Computed values

Calculations on Zn4TeSSe2 in P3m1, no. 156 (SL with (m, n) = (3, 3)) with DFT-LDA yield an atomic volume of 22 Å³ per atom.
With revPBE+D3(BJ), we obtain for a sheet of Bi2S3 (two layers, turned 180°, S over S) a calculated band-gap energy of 1.0 eV.
Calculations on a two-dimensional structure of InGaSeTe (bilayer, parallel stacking, Se over Te) with r2SCAN+D3(BJ) (remark: doubtful) yield an EA of 4.4 eV.
Calculations on FeCoPt2Pd2Ni2 in Pmmm, no. 47 (SL with (m, n) = (1, 1)) with DFT (PBE) yield a net magnetization of 1.0 μ_B/atom.